- BaCaTiNbO6 (space group P4mm): PBE (remark: doubtful: the cell and its end members may not have kept one structure) energy of mixing from Ba2TiNbO6 and Ca2TiNbO6 in the P4/mmm structure -1.558 meV/atom